Compound	Space group	Method	Formation energy [eV per atom]
orthorhombic BaPr$_3$Cu$_4$	Pmmm, No. 47	r2SCAN+rVV10	-0.08
monoclinic Ra$_3$GaN$_3$	P2$_1$/c, No. 14	r2SCAN	-0.44
orthorhombic CsGa$_3$Sb$_4$	C222, No. 21	r2SCAN+rVV10	-0.29
cubic NaFe$_4$P$_{12}$	Im$\bar{3}$, No. 204	r2SCAN	-0.36